Calculations on Ga2TeSe2 (space group Cc) with r2SCAN+rVV10 yield a DOS effective mass m_d* of the conduction band of 0.15 m_0, a N_c at 300 K of 1.4e+18 cm⁻³, a gap to the next-higher conduction band of 0.43 eV, a hole effective mass m_p* of 0.71 m_0, a density-of-states mass m_d* for holes of 1.5 m_0 and a valence band effective density of states N_v at 300 K of 4.7e+19 cm⁻³.

With r2SCAN+U+rVV10, we obtain for MnNBr3 (space group C2/m, #12) an electron effective mass along the b axis of 1.8 m_0.

With r2SCAN+U+rVV10, we obtain for NaScVBr6 (space group P-31c, #163) a DOS effective mass m_d* of the conduction band of 14 m_0, a N_c at 300 K of 1.3e+21 cm⁻³, an E(next same-spin CB) − E(lowest CB) of 0.00 eV, an E_CBM(opposite spin) − E_CBM of 0.02 eV, a hole effective mass m_p* of 8.8 m_0 and a density-of-states mass m_d* for holes of 11 m_0.

Calculations on ScZr9In2 (space group P4/mmm, #123) with DFT (r2SCAN) yield a 400–700 nm absorption cross section per volume of a sphere in water in the small-particle limit of 15 μm²/μm³ and a 700–1350 nm absorption cross section per volume of a sphere in water in the small-particle limit of 4.1 μm²/μm³.